DFT results

* fct CoPt: WC (remark: doubtful: it includes the strain energy of another functional's geometry) enthalpy of mixing ΔH_mix with respect to pure Fm-3m cobalt and Fm-3m platinum -78.79 meV per atom